Simulation summary

YAuAgIn, (110) slab, thickness ≈ 10 Å, Cd substituted for the outermost Ag; TASK; density of states within about 0.2 eV of the Fermi energy 0.410 states/eV per atom
BaMg2AgZn [No. 107], (100) surface, 4.6 Å slab; r2SCAN (remark: doubtful); density of states within about 0.2 eV of the Fermi energy 0.575 states/eV per atom
Sc2MoMn [No. 99]; r2SCAN+rVV10; density of states within about 0.2 eV of the Fermi energy 0.922 states/eV per atom; mean magnitude of the group velocity on the Fermi surface 2.247 10⁵ m/s
CaAu2AgZn2 [No. 164], (10-10) surface, 7.7 Å slab; r2SCAN+SOC (remark: doubtful); density of states within about 0.2 eV of the Fermi energy 0.291 states/eV per atom
Cr3Mn4 [No. 139]; r2SCAN+rVV10; density of states within about 0.2 eV of the Fermi energy 1.063 states/eV per atom
Hf4Ru3Ir [I4/mmm]; r2SCAN; density of states within about 0.2 eV of the Fermi energy 0.505 states/eV per atom
CaNi2In2 [No. 139]; HSE06; density of states within about 0.2 eV of the Fermi energy 0.455 states/eV per atom
Hf2MoIn [No. 123], (110) surface, 7.2 Å slab; PBEsol; density of states within about 0.2 eV of the Fermi energy 1.093 states/eV per atom
PdCu2Sn2 [No. 187], (11-20) surface, 6.6 Å slab; r2SCAN+SOC; density of states within about 0.2 eV of the Fermi energy 0.435 states/eV per atom
HfPtSi2 [No. 31], (010) surface, 5.7 Å slab; r2SCAN+rVV10 (remark: doubtful); density of states within about 0.2 eV of the Fermi energy 0.353 states/eV per atom
Ti2Ag [No. 139], (101) surface, 14.1 Å slab; LDA; density of states within about 0.2 eV of the Fermi energy 1.039 states/eV per atom
TaMoSi, (010) film, about 12 Å thick ({100} on the underlying tetragonal axes); PBEsol; density of states within about 0.2 eV of the Fermi energy 0.812 states/eV per atom
TiVInC [No. 186], (11-20) surface, 7.6 Å slab; HSE06; density of states within about 0.2 eV of the Fermi energy 0.392 states/eV per atom
Sc5ZrRh4 [P4/mmm], (110) surface, 4.5 Å film; r2SCAN; density of states within about 0.2 eV of the Fermi energy 0.512 states/eV per atom
HfCrP, (001) slab, thickness ≈ 8 Å, Zr substituted for the outermost Hf; PBEsol; density of states within about 0.2 eV of the Fermi energy 0.821 states/eV per atom
TiIrGe [No. 187]; r2SCAN; density of states within about 0.2 eV of the Fermi energy 0.656 states/eV per atom; mean magnitude of the group velocity on the Fermi surface 4.304 10⁵ m/s
Rb2TcBr2I4 [No. 12], (001) surface, 18.9 Å slab; r2SCAN; density of states within about 0.2 eV of the Fermi energy 1.372 states/eV per atom
CaRhBi [No. 62], (010) surface, 7.0 Å slab; r2SCAN; density of states within about 0.2 eV of the Fermi energy 0.687 states/eV per atom
Ti2FeIr [No. 225], (110) surface, 8.5 Å slab; rMS-RPBEl; density of states within about 0.2 eV of the Fermi energy 0.558 states/eV per atom; spin polarization P close to the Fermi level -16.97 %; maximum site-projected spin moment 1.424 μB
Cu4Si [No. 87], (110) surface, 7.9 Å slab; rev-vdW-DF2; density of states within about 0.2 eV of the Fermi energy 0.338 states/eV per atom
LaYPdCu [No. 216], (110) surface, 7.5 Å slab; r2SCAN (remark: doubtful); density of states within about 0.2 eV of the Fermi energy 0.770 states/eV per atom
CaYPt2 [No. 38], (110) surface, 10.0 Å slab; optB88-vdW; density of states within about 0.2 eV of the Fermi energy 0.479 states/eV per atom
SrRh2Sn2 [No. 129], (100) surface, 4.5 Å slab; optB88-vdW; density of states within about 0.2 eV of the Fermi energy 0.556 states/eV per atom
LaRhSi2 [No. 63]; HSE12s+SOC; density of states within about 0.2 eV of the Fermi energy 0.400 states/eV per atom